According to vdW-DF-cx, IrO2 (space group P42/mnm) has a formation energy of -1.01 eV per atom. Experimentally, it has a formation enthalpy of -242 kJ/mol (tetragonal).